ScTi2InN (P4/mmm) by GGA-PBEsol (remark: doubtful: the cell and its end members may not have kept one structure) → mixing enthalpy with respect to Pm-3m Ti3InN and Pm-3m Sc3InN 25.12 meV atom⁻¹